Calculations on ordered Si0.5Sn0.25Ge0.25 (Cm, No. 8) with SevenNet-l3i5 (machine-learned potential) yield an energy of mixing from SiSn and SiGe in the P63mc structure of 48.53 meV/atom. With DFT (PBE), we obtain for the Fe2P-type Pt2Ge(10-10) surface (5.9 Å film) a work function of 4.97 eV. Calculations on the LiScS2(11-20) surface (P-6m2, No. 187) (17.4 Å film) with DFT (PBEsol) yield a surface energy of 0.43 J/m2. With DFT-LDA, we obtain for Rb2PdTe2 (Immm, No. 71) a formation energy of -0.82 eV/atom. Calculations on ZrGe2Si3N8 (C2/m, No. 12) with MACE-MPA-0 (machine-learned potential) yield a shear modulus (Hill average) of 135.6 GPa, a Young's modulus (Hill average) of 337.6 GPa, a highest zone-centre vibration of the computed cell of 840.8 cm⁻¹, a Poisson's ratio (Hill average) of 0.245, a longitudinal speed of sound in a polycrystal of 8.862 km/s and a transverse speed of sound in a polycrystal of 5.150 km/s. With rev-vdW-DF2, we obtain for GeBiSbTe4 (R3m, No. 160) a volume of 31.8 Å³/atom. With DFT (PBE), we obtain for SrLi (Pm-3m, No. 221) (remark: doubtful: it includes the strain energy of another functional's geometry) an energy of mixing from Sr and Li in the Im-3m structure of -27.85 meV/atom. With SevenNet-0 (machine-learned potential), we obtain for Al3In3SbAs4P (Cm) a formation energy of -0.33 eV/atom.